First-principles data

Formula  Symmetry  Method  Result
CuNbTe2  P21/m  r²SCAN  electrons per atom (filled shells, Te 5p) 4.3; band centre from the Fermi level (filled shells, Te 5p) -3.57 eV
ZnBeTe2  Pmc21  r²SCAN+rVV10  electrons per atom (filled shells, Zn 3d) 10; band centre from the valence band top (filled shells, Zn 3d) -7.08 eV; electrons per atom (filled shells, Te 5s) 1.6; band centre from the valence band top (filled shells, Te 5s) -11.38 eV; electrons per atom (filled shells, Te 5p) 4.6; band centre from the valence band top (filled shells, Te 5p) -2.79 eV
Ag1 Pd1 Sc1  Cmcm  r²SCAN  electrons per atom (filled shells, Sc 3d) 1.8; band centre from the Fermi level (filled shells, Sc 3d) -2.28 eV; electrons per atom (filled shells, Pd 4d) 9.3; band centre from the Fermi level (filled shells, Pd 4d) -3.29 eV; electrons per atom (filled shells, Ag 4d) 9.8; band centre from the Fermi level (filled shells, Ag 4d) -5.34 eV
C8H12ClN3O3S  P2_1  r²SCAN+rVV10  electrons per atom (filled shells, C 2p) 2.5; band centre from the valence band top (filled shells, C 2p) -5.90 eV; electrons per atom (filled shells, H 1s) 0.6; band centre from the valence band top (filled shells, H 1s) -6.31 eV; electrons per atom (filled shells, O 2p) 4.6; band centre from the valence band top (filled shells, O 2p) -3.75 eV
Ca3 Ga1 Zn3  C2/m  r²SCAN  electrons per atom (filled shells, Zn 3d) 10; band centre from the Fermi level (filled shells, Zn 3d) -7.34 eV; electrons per atom (filled shells, Ga 4s) 1.7; band centre from the Fermi level (filled shells, Ga 4s) -6.13 eV; electrons per atom (filled shells, Ga 4p) 3.6; band centre from the Fermi level (filled shells, Ga 4p) -2.00 eV
As6 Ca3 U1 Y2  C2/m  r²SCAN+rVV10  electrons per atom (filled shells, Y 4d) 1.9; electrons per atom (filled shells, U 6d) 3.0; electrons per atom (filled shells, U 5f) 2.7; band centre from the valence band top (filled shells, U 5f) -0.58 eV; electrons per atom (filled shells, As 4s) 1.6; band centre from the valence band top (filled shells, As 4s) -9.45 eV
Cs2TiF5  Pmmm  r²SCAN+U  electrons per atom (filled shells, Cs 5p) 6.0; band centre from the valence band top (filled shells, Cs 5p) -8.72 eV; electrons per atom (filled shells, Ti 3d) 2.0; band centre from the valence band top (filled shells, Ti 3d) -3.53 eV; electrons per atom (filled shells, F 2p) 5.7; band centre from the valence band top (filled shells, F 2p) -5.35 eV
B2 Ba1 Ge1 S6  P1  r²SCAN  electrons per atom (filled shells, S 3p) 4.5; band centre from the valence band top (filled shells, S 3p) -2.51 eV